crystal  space group  case  functional  remark  cell volume per atom [Å³/atom]
Cu2Ag2OS  Cmm2  -  SevenNet-l3i5 (machine-learned potential)  doubtful: it relaxed to a cell whose proportions differ from the given one's by over 8%  18.3
GaScP2O8  P-4  +1% (001) biaxial strain  r2SCAN  -  17.2
Al5Ga2As7  C2  C2-type order, 52% pairs of dissimilar atoms  MACE-MPA-0+D3(BJ) (machine-learned potential)  -  22.8
In3Al3As2Sb4  Cm  +1.5% uniaxial strain along [001]  SevenNet-0 (machine-learned potential)  -  30.7